Simulation summary

crystal	space group	case	theory	remark	result
tetragonal SrH4N2	#141	(110) face, 5.8 Å slab	DFT-HSE06	-	distance between the film's outermost nuclei 5.604 Å; shortest distance between two atoms 1.018 Å
trigonal CsNaPH	#156	(11-20) face, 20.3 Å slab	DFT-HSE06	-	distance between the film's outermost nuclei 18.71 Å; shortest distance between two atoms 1.438 Å
Cs2SiH6	Fm-3m	(110) surface, 5.9 Å film	DFT-HSE06	-	distance between the film's outermost nuclei 4.960 Å; shortest distance between two atoms 1.581 Å
RbSiH3	P21/m	(110) surface, 14.0 Å film	DFT-r2SCAN	-	distance between the film's outermost nuclei 12.75 Å; shortest distance between two atoms 1.532 Å
cubic KSrRhH6	#216	(110) face, 10.8 Å slab	DFT-HSE06	-	distance between the film's outermost nuclei 10.30 Å; shortest distance between two atoms 1.641 Å
hexagonal thulium trihydride	#194	(10-11) face, 8.3 Å slab	DFT-PBEsol	-	distance between the film's outermost nuclei 7.048 Å; shortest distance between two atoms 1.976 Å
orthorhombic K2MgH3F	#71	(001) face, 13.3 Å slab	DFT-HSE06	-	distance between the film's outermost nuclei 10.76 Å; shortest distance between two atoms 1.998 Å
monoclinic CsRbHOCl	#8	(010) face, 6.5 Å slab	DFT-r2SCAN	-	distance between the film's outermost nuclei 5.603 Å; shortest distance between two atoms 0.963 Å
tetragonal Rb2NiH4	#139	(100) face, 8.8 Å slab	DFT-HSE06	-	distance between the film's outermost nuclei 7.921 Å; shortest distance between two atoms 1.519 Å
tetragonal CeCoGeH	#129	(101) face, 10.4 Å slab	DFT-r2SCAN	-	distance between the film's outermost nuclei 9.855 Å; shortest distance between two atoms 2.266 Å
monoclinic Rb2ZnAsH	#11	(010) face, 8.4 Å slab	DFT-HSE06	-	distance between the film's outermost nuclei 7.343 Å; shortest distance between two atoms 1.572 Å
tetragonal K2MgH4	#139	(001) face, 13.4 Å slab	DFT-HSE06	-	distance between the film's outermost nuclei 10.81 Å; shortest distance between two atoms 1.994 Å
monoclinic Tl2HSBr	#11	(100) face, 18.0 Å slab	DFT-r2SCAN	-	distance between the film's outermost nuclei 17.42 Å; shortest distance between two atoms 1.346 Å
Ag2H2F5	Immm	(010) surface, 4.8 Å film	DFT-r2SCAN	-	distance between the film's outermost nuclei 3.388 Å; shortest distance between two atoms 0.970 Å
cubic Ca2RuH6	#225	(111) face, 8.2 Å slab	DFT-HSE06	-	distance between the film's outermost nuclei 6.143 Å; shortest distance between two atoms 1.708 Å
rhombohedral Ag5Al2	#166	(10-11) face, 10.0 Å slab	DFT-r2SCAN	doubtful: the cells may differ in a second way, such as a distortion that only some of them made, so their differences needn't come from the stated change	distance between the film's outermost nuclei 10.53 Å